Computed values

## delta-Y4Zr3O12
SevenNet-0+D3(BJ) (machine-learned potential) results
elastic constant C44: 90.29 GPa
Hill-averaged Poisson ratio: 0.265
longitudinal wave velocity of the polycrystalline aggregate: 6.470 km/s
transverse sound velocity v_t of the polycrystalline aggregate: 3.658 km/s
Debye temperature from elastic constants: 514.8 K

## tetragonal RbNaMg2Bi2 (P4mm), Li substitutional on Mg, 1 out of 8
HSE results
calculated largest gap near E_F: 0.472 eV
calculated highest occupied to lowest unoccupied eigenvalue gap: 0.000 eV

## α-polonium
HSE12 results
calculated band gap: 0.00 eV
observed: band gap = 0 eV (metallic, no gap)

## monoclinic TaNb2VS10 (Pm)
r2SCAN+D3(BJ) results
formation enthalpy: -0.83 eV atom⁻¹